Computed values

## wurtzite AlN (#186), H in an interstitial position neighboring a Ti dopant on an Al site, total magnetic moment 0 μB for q = +2 and 1 μB for q = +1, metastable configuration at q = +1
r2SCAN results
remark: one charge is never the lowest (negative U); the pair isn't bound at some charges; from an extrapolated curve; such barriers missed their lab check, and real ones can be far lower
classical electron-capture energy barrier from the crossing of the configuration-coordinate curves, initial charge +2: 0.72 eV